Computed values

* HfW2TiSi4 (space group Pm): PBEsol average volume per atom 14.9 Å³ per atom
* Cd₄SSeTe₂ (space group #6), under 2 GPa pressure: Stillinger-Weber (force field) lowest optical phonon frequency at Γ (imaginary shown as negative) 55.36 cm⁻¹
* CoAgAl2 (space group P4/mmm), -3% biaxial strain in the (001) plane, other dimensions held: WC magnetic moment 0.11 Bohr magnetons per atom
* GeNiSi (space group #216), with the lattice vectors of CoNiSi: WC magnetic moment 0.00 Bohr magnetons per atom
* Ge3Si3N8 (space group C2), +1.5% shear strain between [010] and [001]: PBE m_e* 0.40 m0
* Ba₂O₃ (space group #109): MACE-MPA-0 (machine-learned potential) E_f -2.19 eV per atom
* Ag₃Cu₃Sn₂ (space group #25), -1% biaxial strain parallel to (001): r2SCAN longest center-to-vertex distance in the Sn coordination polyhedron 3.031 Å, out-of-plane strain normal to (001) 1.415 %
* ordered In₀.₅Al₀.₅O (space group #166): revPBE electronic DOS in a window of about ±0.2 eV centered on the Fermi energy 0.109 states/eV per atom
* Sr₂ZrSnO₆ (space group #225): revTPSS calculated min. direct gap 4.329 eV
* GeC₇ (space group #215): PBE+D3(BJ) m_e* 0.44 m0
* Ti₇Nb (space group #229): PBE incompressibility 114 GPa
* NbPt₃Se₈ (space group #10): PBE+D3(BJ) average volume per atom 20.8 Å³ per atom